DFT results

r²SCAN predicts that orthorhombic Ba2NiGe2(1 1 0) (space group Cmmm) (no spin) has an E_vac − EF of 1.87 eV.